With r²SCAN+rVV10, we obtain for orthorhombic Ba2MnGaTe5 (space group Cmc21) a magnitude of the Mn spin magnetic moment with spin-orbit coupling of 4.19 μ_B and a net spin magnetic moment including spin–orbit interaction of 4.07 μB per formula unit.